DFT results

PET-MAD-S 1.6+D3(BJ) (machine-learned potential) run on Tl4Ga4S3Se5 in P3m1, +2% biaxial strain in the (0001) plane, other dimensions held finished: energy difference ΔE with respect to the unstrained lattice = 6.178 meV per atom, mean in-plane stress σ_∥ (positive = tensile) = 1.796 GPa
SCAN run on cubic B6Gd in Pm-3m, P = 2.5 GPa finished: calculated band-gap energy = 0.0 eV